Simulation summary

compound, space group, measured, functional, result
Si₈B₂As₄O₂₅, R3, -, r2SCAN+rVV10, cell volume per atom 14.4 A^3/atom
Al₂O₃, Pbcn, "Al2O3 (R-3c): static permittivity 9 (substrate ceramic, at 1 MHz)", DFT (PBEsol), ε(0) 12.2